DFT results

Calculations on V$_{3}$GaN(130) surface [Cmcm, orthorhombic] with PBEsol yield a surface energy γ of 1.98 J/m2.
Calculations on Pb$_{2}$TmSbO$_{6}$(101) surface [C2/c, monoclinic] with r2SCAN yield a surface energy γ of 1.02 J/m2.
Calculations on W$_{2}$Tc$_{3}$Al(110) surface [P4/mmm, tetragonal] with r2SCAN yield a surface energy γ of 2.98 J/m2.
Calculations on the (211) surface of Ga2SiSe [I-42d] with r2SCAN yield a surface energy γ of 0.76 J/m2.
With r2SCAN, we obtain for LiNbTeO$_{6}$(01$\bar{1}$2) surface [R3, rhombohedral] (remark: may be polar) a surface energy γ of 1.31 J/m2.
With r2SCAN, we obtain for the (110) surface of Cs12PbHg11Sb12Se36 [Cm] (remark: perhaps lowered by a distortion) a surface energy γ of 0.19 J/m2.
With r2SCAN, we obtain for WMo$_{2}$NiB$_{3}$(113) surface [Cmcm, orthorhombic] (non-spin-polarized) a surface energy γ of 3.06 J/m2.
Calculations on the (100) surface of Ba2MgUO6 [Fm-3m] with r2SCAN yield a surface energy γ of 1.09 J/m2.
Calculations on the (121) surface of Cu2GeTe2S [Imm2] with r2SCAN yield a surface energy γ of 0.38 J/m2.
With r²SCAN+rVV10, we obtain for A15 V$_{3}$Ir(111) surface a surface energy γ of 3.77 J/m2.
With r²SCAN+rVV10, we obtain for the (20-21) surface of D019 WIr3 [P63/mmc] a surface energy γ of 3.64 J/m2.
Calculations on the (10-11) surface of AlTi4N3 [P63/mmc] with PBEsol yield a surface energy γ of 2.23 J/m2.
Calculations on Hf$_{2}$Si(321) surface [I4/mcm, tetragonal] with PBEsol yield a surface energy γ of 2.52 J/m2.
Calculations on Sc$_{2}$V$_{2}$C$_{3}$(31$\bar{1}$) surface [C2/m, monoclinic] with r²SCAN+rVV10 yield a surface energy γ of 1.93 J/m2.
Calculations on Ti$_{3}$CSb(150) surface [Cmcm, orthorhombic] with r2SCAN yield a surface energy γ of 1.62 J/m2.
With r2SCAN, we obtain for the (11-21) surface of SrAu5 [P6/mmm] a surface energy γ of 0.82 J/m2.